Computed values

HSE06+SOC predicts that electrons in lithium azide (LiN₃) (C2/m) has a Seebeck coefficient at 600 K (doping 1e+18 per cm³) of -708 μV/K, a Seebeck coefficient at 600 K (doping 1e+19 per cm³) of -511 μV/K, a Seebeck coefficient at 600 K (doping 1e+20 per cm³) of -318 μV/K and a Seebeck coefficient at 600 K (doping 1e+21 per cm³) of -161 μV/K.
r2SCAN+SOC gives electrons in H4 K2 N2 O2 Si1 (P2₁/c) a Seebeck coefficient at 600 K (doping 1e+18 per cm³) of -490 μV/K, a Seebeck coefficient at 600 K (doping 1e+19 per cm³) of -294 μV/K and a Seebeck coefficient at 600 K (doping 1e+20 per cm³) of -122 μV/K.